Bis(cyclopentadienyl)dihydridomolybdenum adsorbed on a full inhibitor layer of acetylacetone (enol) (bound by Hacac → C5H7O2* + ½ H2; 3.4 per nm²) on bare TiN(100) surface (1.78 nm² supercell) was studied in optB88-vdW//r2SCAN+rVV10 (remark: not checked against measurements), where its molecular adsorption energy (negative if bound) equals -0.71 eV.

Within PBEsol ΔSCF on r2SCAN+rVV10 geometries, an O atom (in H2HfO2; bonded to H and Hf, and to Hf of the surface) of the adsorbed product of the step O-H* + O-Hf(OH)3* → (O)2Hf(OH)2* + H2O (earlier: HfCl4 binds at O-H and loses Cl as HCl, then H2O replaces the grafted group's Cl with OH, releasing HCl (three times)) on hydroxylated monoclinic HfO2(-111), with 2.3 terminal OH and 2.3 bridging OH per nm² (coverage 0.76 per nm²) (remark: not checked against measurements; the product may have lower forms) is found to have a core-level O 1s binding-energy shift (relative to O bonded to 2 H in gaseous H2O) of -2.57 eV.

t-ZrO2:La (P42/nmc) with 6.25% La on the cation sublattice and 1.56% charge-compensating V_O on the O sublattice (polar-phase (001) in-plane lattice, ε∥ = -1%, this phase in its lowest-energy epitaxial orientation, single quasirandom Zr30La2O63 supercell) was studied in LDA (remark: the same calculation in r2SCAN+rVV10 missed its lab check), where its mean static permittivity (at fixed strain) equals 39.5, its static permittivity normal to the film (at fixed strain, with its fourfold axis in the film's plane) equals 49.2, its lowest principal static permittivity (at fixed strain) equals 22.3, its middle principal static permittivity (at fixed strain) equals 45.1 and its highest principal static permittivity (at fixed strain) equals 51.2.

Within transition-state theory on r2SCAN+rVV10, the reaction [C4H10O3P]H* + MoO2Cl2 → [C4H10O3P]MoOCl2(OH)* at a full inhibitor layer of butylphosphonic acid (bound by BuPO3H2 → PC4H10O3* + ½ H2; 5.4 per nm²) on clean (110) surface of tungsten (A = 1.48 nm², P = 10 Pa) (remark: not checked against measurements; the adsorbed precursor is ionized, so this holds only at about one per cell; the product can fall back, so it assumes a further step that takes 1 s; with estimated vibrations) is found to have a log10 of the net rate per site in s⁻¹, ignoring competing reactions (250 °C) of -7.6, a log10 of the net rate per site in s⁻¹, ignoring competing reactions (400 °C) of -9.1 and a log10 of the net rate per site in s⁻¹, ignoring competing reactions (550 °C) of -10.0.

Within r2SCAN+rVV10, the band of the N-H stretch of weakly hydrogen-bonded NH bonded to two Si (one mode per cell) at the reacting site before the step N-MoF5* + NH3 → N-MoF4(NH2)* + HF (earlier: MoF6 binds at N-H and loses F as HF; one surface proton had also moved) on β-Si3N4(0001) with 6.0 NH2 and 6.0 NH per nm² (1.5 nm² cell) (remark: such values missed their lab check in r2SCAN+rVV10; rough for a hydrogen-bonded group) is found to have an anharmonic wavenumber (Morse estimate) of 3182 cm-1.

The point defect Cr_Ga in wurtzite GaN (P6_3mc) (charge +1, spin 1, about C3v symmetry, nucleus: Cr with 4 N at 1.87 to 1.88 Å, part of the defect and with the most spin) was studied in PBEsol on HSE06 geometries (remark: not checked against measurements), where its quadrupole coupling eQVzz/h of ⁵³Cr equals -1.05 MHz.

Within HSE06, the point defect Cr_Y in YAl3N4 (Cm) (atomically ordered alloy, each species in equilibrium with its pure elemental phase) (remark: a hybrid suits this metal reservoir poorly; not checked against measurements) is found to have a formation energy with Fermi level in mid gap of 1.02 eV, a most stable charge with Fermi level in mid gap of 1 e, a formation energy with Fermi level at valence band top (charge +2) of -1.43 eV, a formation energy with Fermi level at valence band top (charge +1) of -0.85 eV, a formation energy with Fermi level at valence band top (charge 0) of 1.35 eV and a formation energy with Fermi level at valence band top (charge -1) of 4.54 eV.

Within r2SCAN+rVV10, AlHMe2 adsorbed on bare Si(100), with buckled dimers (p(2×2)) (coverage 0.85 per nm², intact) (remark: this method missed its lab check; counts from the monomer, though the vapour can be largely dimers; at best metastable, as a reacted form is lower in r2SCAN+rVV10) is found to have an adsorption energy (negative if bound) of -1.52 eV.

Hf(MeCp)2Me(OMe) adsorbed on α-cristobalite SiO2(101) with 2.4 OSiMe3 and 2.4 OH per nm² (not dissociated, surface concentration 0.61E14 cm-2) was studied in ωB97M-V//r2SCAN+rVV10 (remark: not checked against measurements; one of several forms of this termination), where its adsorption energy (negative if bound) equals -0.90 eV.

the gas-phase dissociation SiF3(NMe2)⁺ → SiF3⁺ + NMe2 was studied in ωB97M-V//ωB97X-D3(BJ) (remark: not checked against measurements), where its dissociation energy at 0 K equals 4.64 eV.

Within HSE06, Si on In's site next to interstitial O in bixbyite In2O3 (Ia-3) (charge +2, spin 1/2, on the In site with 6 O at a mean 2.19 Å, about C1 symmetry, nucleus: In with 6 O at 2.11 to 2.21 Å, 2.6 Å from the atom with the most spin) is found to have a quadrupole coupling eQVzz/h of ¹¹⁵In of -116 MHz, a field-gradient asymmetry η of 0.82, a net spin on the atom (in its Voronoi cell) of -0.002 electrons, a net s spin on the atom (in its PAW sphere) of -0.001 electrons and a net p spin on the atom (in its PAW sphere) of -0.002 electrons.

Within r²SCAN, TiSb2 (I4/mcm) (r2SCAN structure) is found to have a ballistic conductance per area (across the (001) plane) of 0.113 ×10¹⁵ S/m², a ballistic conductance per area (across the (100) plane) of 0.0941 ×10¹⁵ S/m², a ballistic conductance per area (across the (110) plane) of 0.0929 ×10¹⁵ S/m², a ballistic conductance per area (across the (101) plane) of 0.108 ×10¹⁵ S/m² and a ballistic conductance per area (across the (111) plane) of 0.107 ×10¹⁵ S/m².

Within r2SCAN+rVV10, an inhibitor layer of (dimethylamino)trimethylsilane (bound by SiMe3(NMe2) → SiMe3(NMe2)*) on a-Al2O3 (F coverage: 7.2 nm⁻²) (1.11 nm² supercell) (remark: this method missed its lab check on layers' densities and losses; one more molecule would fit; one patch of a glass that a learned potential made; the slab has a lower form) is found to have a reaction energy per added molecule (from 0 to 0.9 per nm²) of -1.90 eV and a reaction energy per added molecule (from 0.9 to 1.8 per nm²) of -0.71 eV.

One Ar atom in non-crystalline silicon oxycarbide containing 9 atom % C but no H (simulation cell Si42C10O64) (most stable location in one simulation box, center-to-nearest-atom distance in undisturbed glass: 3.4 Å, shortest contact: Ar···O 3.41 Å) was studied in rev-vdW-DF2 on r2SCAN+rVV10 geometries (remark: not checked against measurements; the glass is a bond-switching model), where its solution energy (from the free gas, negative if bound) equals -0.27 eV.

the surface reaction NH_ads + O_ads → OH_ads + N_ads on Mo(110) was studied in rev-vdW-DF2, where its N-H distance in the transition state (breaking bond) equals 1.40 Å, its H-O distance in the transition state (forming bond) equals 1.22 Å, its magnitude of the transition state's imaginary frequency (rigid slab) equals 1521 cm-1, its net Bader charge on the adsorbate in the transition state equals -1.88 e and its zero-point correction to the forward barrier equals -0.12 eV.

gaseous Al(OMe) (name: methoxoaluminium) was studied in B2GP-PLYP-D3(BJ)//ωB97X-D3(BJ) (remark: not checked against measurements), where its vertical ionization energy equals 8.74 eV and its adiabatic ionization energy equals 8.62 eV.